DFT results

Compound  Space group  Functional  Remark  Formation energy [eV per atom]
orthorhombic ZrWO4  Cmmm  MS2  doubtful: it includes the strain energy of another functional's geometry  -2.5
AuAlS2  P2/c  DFT-HSE06  -  -0.8
trigonal BaPbSO6  P312  r2SCAN+rVV10  -  -1.5
YSc2  R-3m  DFT-r2SCAN  -  0.1
trigonal BaTa2F6  P-31m  DFT-HSE06  -  -2.7
TaRuCo  P63/mmc  DFT-r2SCAN  -  -0.2
orthorhombic In6PAs5  C222  DFT (LDA)  doubtful: it includes the strain energy of another functional's geometry  -0.2
tetragonal MoGeP  P4/nmm  DFT-r2SCAN  -  -0.1
orthorhombic Rb2Au2HfS4  C222  AM05  doubtful: it includes the strain energy of another functional's geometry  -0.9
AgGa2BiSe2  I-4m2  DFT-HSE06  doubtful: it includes the strain energy of another functional's geometry  -0.3
LiTiRhGe  F-43m  PET-OMAD-S (machine-learned potential)  -  -0.7
trigonal Hf3WSe5Te3  P3m1  DFT (LDA)  doubtful: it includes the strain energy of another functional's geometry  -0.8
trigonal CsRb3K2As2  P3m1  WC  doubtful: it includes the strain energy of another functional's geometry  -0.3
orthorhombic ZrAuAg2  Pmm2  optB88-vdW  doubtful: it includes the strain energy of another functional's geometry  -0.2
tetragonal PbMgBiH  P4/nmm  DFT (LDA)  doubtful: it includes the strain energy of another functional's geometry  0.0
monoclinic Ag2AcScSe4  P2/m  DFT-HSE06  -  -1.3
rhombohedral InTi2AlSb4  R3m  DFT-r2SCAN  -  -0.1
trigonal IrAg2CuAl4  P3m1  DFT-HSE06  -  -0.3
tetragonal BaLaCoS4  I4mm  RPA@r2SCAN  -  -1.7
tetragonal Hf2VRu  P4/mmm  DFT-PBEsol  not the ground state  -0.3
rhombohedral BaCaPtAl  R3m  mBEEF  -  -0.7
hexagonal CsCaCO3F  P-6m2  DFT-r2SCAN  -  -2.6
tetragonal AgIn2AsS2  I-4m2  SOGGA11  -  -0.3
monoclinic InGaNAs  Pm  PBEsol+D3(BJ)  doubtful: it includes the strain energy of another functional's geometry  0.0
hexagonal Ti4AlGeN2  P-6m2  DFT-HSE06  doubtful: it includes the strain energy of another functional's geometry  -1.3
cubic Sr2Rh  Fm-3m  RPA@PBEsol  doubtful: it includes the strain energy of another functional's geometry  -0.1
monoclinic NbSnPt2Se8  P2/m  rVV10  -  -0.4
rhombohedral SnSi6C7  R3m  DFT-PBEsol  -  0.0
tetragonal MgZnRh2N2  P4/mmm  PET-OMAD-S (machine-learned potential)  -  -0.1
tetragonal V2PdGa  P4/mmm  MACE-MPA-0 (machine-learned potential)  -  -0.3
orthorhombic TiW2C2  Immm  BEEF-vdW  -  -0.3
GaB3AsBi3  Cm  DFT (LDA)  doubtful: it includes the strain energy of another functional's geometry  0.5